DFT results

Formula  System  Theory  Remark  Voronoi spin population of the atom [electrons]  s-orbital spin population in the atom's PAW sphere [electrons]  net p-electron spin within the atom's projector augmented-wave sphere [electrons]
silicon  Re_Si, charge +1, spin 1, about Td symmetry, nucleus: Si with 4 Si at 2.35 to 2.37 Å, 3.88 Å from the atom with the most spin, mean of 12 alike  HSE06  a mean over unlike nuclei or directions  0.021  0.003  0.009